According to r²SCAN with HSE06's shift, amorphous As25Te49Se26 (remark: a learned potential made the glass) has a refractive index n at λ = 1550 nm of 4.123.

According to r²SCAN with HSE06's shift, a-Se-Ge-As (29 at.% Ge and 5 at.% As, balance Se) (remark: a learned potential made the glass) has a refractive index n at λ = 1550 nm of 2.489.

According to r²SCAN with HSE06's shift, a-S-Ag-Ge (24 at.% Ag and 24 at.% Ge, balance S) (remark: a learned potential made the glass) has a refractive index n at λ = 1550 nm of 2.553.

According to r²SCAN with HSE06's shift, a-As4TeSe5 (remark: a learned potential made the glass) has a refractive index n at λ = 1550 nm of 3.088.